Calculated properties

Formula & Theory & VBO (Na$_3$OCl − InGaSb$_2$) [eV] & CBO (Na$_3$OCl − InGaSb$_2$) [eV] \\
\hline
Pm-3m Na3OCl(100) on P-4m2 InGaSb2(001) [zincblende (100)] & r2SCAN+rVV10 with HSE06 band edges & -2.33 & 1.22 \\